r2SCAN with HSE06 band edges gives substitutional Mg on the La site in La$_2$Si$_2$O$_7$ (P1, triclinic) (site 1a: 0.06 0.53 0.48) (remark: further charges may be stable) an unpaired electron number in the q = 0 state of 1 and an unpaired electron number in the q = -1 state of 0.00.
r2SCAN meta-GGA gives the Ga$_3$Ni$_4$Mn(10$\bar{1}$1) surface (R$\bar{3}$m, rhombohedral) (top layer a half layer of Ga, then Ni and Mn) a workfunction of 4.29 eV.
r2SCAN with HSE06 band edges predicts that H in an interstitial position in ZnAgNaF$_4$ (Imma, orthorhombic) (at the chemical potential limit most favorable to the defect) has a ΔE$_f$(q = +1) with the Fermi energy at the VBM of -0.34 eV, a ΔE$_f$(q = 0) with the Fermi energy at the VBM of 2.37 eV and a ΔE$_f$(q = -1) with the Fermi energy at the VBM of 5.22 eV.
r2SCAN+rVV10 predicts that the Sn$_2$Zn$_2$As$_3$P(001) surface (C2, monoclinic) (top layer a half layer of As, then Zn) has a change in distance of the outermost As atoms from the slab midplane on relaxation of -0.16 Å.
HSE06 hybrid DFT gives a defect pair of substitutional O on the F site and a Ca vacancy defect in fluorite CaF$_2$ (remark: O_F–v_Ca can rearrange into a lower defect) an E$_{bind}$ ((O$_{F}$–Vac$_{Ca}$) (q = -2) formed from O$_{F}$ (q = 0) + Vac$_{Ca}$ (q = -2), energy released on pairing) of 0.25 eV.
r2SCAN with HSE06 band edges gives substitutional Se on the P site in skutterudite Fe$_4$CeP$_{12}$ an unpaired electron number in the q = +1 state of 0.00 and an unpaired electron number in the q = 0 state of 1.
r2SCAN with HSE06 band edges predicts that substitutional Mg on the Y site in orthorhombic W$_3$Y$_2$O$_{12}$ (remark: further charges may be stable) has a no-phonon line energy for electron trapping by the defect in charge state 0 of 4.50 eV, a relaxation energy for electron capture in charge state 0 of 1.08 eV, an avg. phonon energy (e⁻ capture at q = 0) of 76 meV, a classical barrier for nonradiative electron capture in the 0 charge state of 2.71 eV, a peak emission energy E$_{em}$ for electron capture at charge 0 (if radiative) of 3.42 eV and a full width at half maximum of the emission band at 300 K for electron capture at charge 0 of 0.71 eV.
r2SCAN meta-GGA gives C on O's site next to Ge on Zr's site in monoclinic ZrO2 (P21/c) (remark: some electrons of C_O–Ge_Zr(-4) may be the host's own) an E$_{bind}$ ((C$_{O}$–Ge$_{Zr}$) (q = -4) formed from C$_{O}$ (q = -2) + Ge$_{Zr}$ (q = -2), energy released on pairing) of -0.78 eV.
HSE06 hybrid DFT predicts that C on Si's site next to interstitial Cu in diamond cubic Si (Fd-3m) (remark: C_Si–Cu_i(0) is lower with its parts further apart) has a metastable trap level E$_t$ − E$_v$ (+1/0) of 1.00 eV and a metastable trap depth E$_c$ − E$_t$ (+1/0) of 0.14 eV.
r2SCAN meta-GGA gives a random alloy of Ru0.75Co0.25 (P63/mmc) an average sphere-integrated spin moment magnitude per Ru atom of 0.06 Bohr magnetons and an average sphere-integrated spin moment magnitude per Co atom of 1.70 Bohr magnetons.
r2SCAN with HSE06 band edges predicts that antisite Si on the Zn sublattice in wurtzite-derived ZnSiN$_2$ has an unpaired electron number in the q = +2 state of 0.00, an unpaired electron number in the q = +1 state of 1 and an unpaired electron number in the q = 0 state of 0.00.
r2SCAN meta-GGA predicts that the Ta$_6$S(20$\bar{1}$) surface (C2/c, monoclinic) (top layer 2 Ta, then 2 Ta and Ta) has a mean in-plane tensile surface stress of 1.4 N/m.